First-principles data

rhombohedral SnCdSeTe (R3m, no. 160), keeping the SnGeSeTe lattice; DFT-LDA; lowest Γ-point phonon frequency excluding acoustic modes (imaginary reported as negative): 67.78 cm⁻¹
orthorhombic potassium tantalum niobium selenide (K2TaNbSe6) (Pmm2, no. 25); MACE-MPA-0 (machine-learned potential); lowest Γ-point phonon frequency excluding acoustic modes (imaginary reported as negative): 17.60 cm⁻¹
trigonal magnesium cadmium zinc oxide (MgCdZnO3) (P3m1, no. 156), under biaxial strain of -1% in the (11-20) plane; GGA-PBEsol; lowest Γ-point phonon frequency excluding acoustic modes (imaginary reported as negative): 105.7 cm⁻¹
tetragonal RuPtGeSi (P4mm, no. 99); MACE-MPA-0 (machine-learned potential); lowest Γ-point phonon frequency excluding acoustic modes (imaginary reported as negative): -31.29 cm⁻¹
hexagonal SiGe (P6_3mc, no. 186), under biaxial strain of -4.5% in the (0001) plane; GFN1-xTB (tight binding); lowest Γ-point phonon frequency excluding acoustic modes (imaginary reported as negative): 40.74 cm⁻¹
Sr2N (R-3m); PET-OMAD-S (machine-learned potential); lowest Γ-point phonon frequency excluding acoustic modes (imaginary reported as negative): 104.7 cm⁻¹
tetragonal Ca4PBiO (I4mm, no. 107), under biaxial strain of +0.5% in the (100) plane; PET-MAD-S 1.6 (machine-learned potential); lowest Γ-point phonon frequency excluding acoustic modes (imaginary reported as negative): 80.42 cm⁻¹
orthorhombic HfGe2SiO8 (Pmmm, no. 47); GGA-PBE; lowest Γ-point phonon frequency excluding acoustic modes (imaginary reported as negative): 71.47 cm⁻¹
trigonal PtCu2Al6 intermetallic (P-3m1, no. 164); PET-OMat-S (machine-learned potential); lowest Γ-point phonon frequency excluding acoustic modes (imaginary reported as negative): 73.22 cm⁻¹
monoclinic calcium magnesium telluride (CaMgTe4) (P2_1/c, no. 14); GGA-PBEsol (remark: doubtful); lowest Γ-point phonon frequency excluding acoustic modes (imaginary reported as negative): 26.40 cm⁻¹
orthorhombic tantalum oxide (Ta2O5) (Cmmm, no. 65), (001)-plane biaxial strain: +2.25%, cell clamped out of plane; GGA-PBE; lowest Γ-point phonon frequency excluding acoustic modes (imaginary reported as negative): -90.82 cm⁻¹; mean electronic dielectric constant ε∞: 5.507; zero-frequency electronic refractive index (directional average): 2.347; vs expt.: unstrained Ta2O5 (phase not stated): electronic permittivity = 4.84 (from refractive index squared), refractive index = 2.28 (at 400 nm)
CaF2-type CoSi2, under biaxial strain of +2% in the (001) plane; GGA-PBEsol; lowest Γ-point phonon frequency excluding acoustic modes (imaginary reported as negative): 314.1 cm⁻¹
monoclinic tantalum niobium nitride (Ta4Nb2N3) (Cm, no. 8); PET-OMat-S (machine-learned potential); lowest Γ-point phonon frequency excluding acoustic modes (imaginary reported as negative): 109.6 cm⁻¹
cubic In4As3P (P-43m, no. 215), under biaxial strain of +2.4% in the (001) plane; GGA-PBE (remark: doubtful: differences from other cells or methods may come from unequal k-meshes, smearings or other settings); lowest Γ-point phonon frequency excluding acoustic modes (imaginary reported as negative): 52.14 cm⁻¹
4H-ZnS (P6_3mc, no. 186); GGA-PBEsol; lowest Γ-point phonon frequency excluding acoustic modes (imaginary reported as negative): 56.89 cm⁻¹; mean electronic dielectric constant ε∞: 6.029; zero-frequency electronic refractive index (directional average): 2.455; birefringence Δn (ne − no): 0.012; vs expt.: ZnS (phase not stated): electronic permittivity = 5.1 (from n squared); ZnS (wurtzite, P63mc): size of the birefringence = 0.02; ZnS (zincblende, F-43m): refractive index = 2.25 (at 10600 nm)
trigonal Mg3Sb2, uniaxially strained by +1.6% along [0001], zero transverse strain; GGA-PBEsol; lowest Γ-point phonon frequency excluding acoustic modes (imaginary reported as negative): 73.76 cm⁻¹